Simulation summary

Within r²SCAN-D4//ωB97X-D3(BJ), dissociative electron attachment to gas-phase P(OH)2 producing P(OH)⁻ and OH (remark: not checked against measurements) is found to have a thermochemical threshold Eth(0 K) of 3.45 eV.
the dissociative attachment of a free electron to HOCl (gas phase, products ClO⁻ and H) was studied in PBE0-D3(BJ)//ωB97X-D3(BJ) (remark: not checked against measurements), where its thermochemical threshold Eth(0 K) equals 1.74 eV.
Within PBE0-D3(BJ)//ωB97X-D3(BJ), the gas-phase ion-pair formation e⁻ + AuMe(PMe3) → AuMe⁻ + PMe3⁺ + e⁻ (remark: not checked against measurements) is found to have a thermochemical threshold Eth(0 K) of 9.03 eV.
the GaO⁺ + Br + 2e⁻ channel in electron ionization of gaseous GaOBr was studied in PBE0-D3(BJ)//ωB97X-D3(BJ) (remark: not checked against measurements), where its thermochemical threshold Eth(0 K) equals 12.90 eV.